## ZnGaVO4 [C2/m]
r²SCAN+U results
average volume per atom: 10.5 Å³ per atom

## Hf2MnZn [P4/mmm]
r2SCAN results
Fermi-level DOS including spin-orbit effects: 0.74 per eV per atom
cohesive energy including spin-orbit coupling: 4.30 eV atom⁻¹

## Ca3Th2PuN6 [C2/m]
r2SCAN results
formation energy: -1.56 eV atom⁻¹

## Nb4GaC2As [P-6m2]
r2SCAN results
Vzz(As): -4.56 ×10²¹ V/m²
EFG asymmetry (As): 0.00
As quadrupolar coupling constant CQ (absolute value): 34.3 MHz
max. NQR freq. (As): 17.1 MHz

## C10H13CuN3O6 [P-1]
HSE06 results
calculated direct gap Eg^dir: 3.60 eV

## Cs2TlWCl6 [Fm-3m]
HSE06 results
calculated band gap: 3.19 eV

## NH4InI3 [Pmm2]
r²SCAN+rVV10 results
formation energy: -0.48 eV atom⁻¹

## EuNiIn2 [Cmcm]
r2SCAN results
real part of the dielectric constant at a wavelength of 633 nm: 1.7
imaginary dielectric function ε2(633 nm): 17